Computed values

amorphous In-Zn mixed oxide with a molar In-to-Zn ratio of 1:5, Zn atom (neighbours O at 1.90, 1.92 and 2.12 Å; H at 1.73 Å; nearest metal In at 2.77 Å; 1.73 Å from the defect) at an O vacancy holding one H (charge -1; as H on metal; the missing O was bonded to 1 In and 3 Zn; nearest metals Zn at 1.7 Å, Zn at 1.9 Å, In at 2.1 Å, Zn at 2.6 Å and Zn at 2.9 Å) | r²SCAN ΔSCF (remark: not checked against measurements; a learned potential made the glass; it may ionize in a larger cell; metals trap two of the electrons, and in HSE06 such forms are almost never as stable as charge +1; without the cell's charged background, about 0.2 eV higher per unit of positive charge) | core-level Zn 2p binding-energy shift (relative to its element's mean in the defect-free film) 0.06 eV